crystal  symmetry  case  functional  remark  d_NN(Ag–N) at q = +2 [Å]  silver displacement from the lattice site in the +2 charge state [Å]
ScAl₇N₈  Cm  Ag_Al center, atomically ordered alloy, substitution at the 2a Wyckoff site, 4 neighbouring N atoms, average site–N distance 1.91 Å  DFT-r2SCAN  this charge state isn't settled  2.09  0.27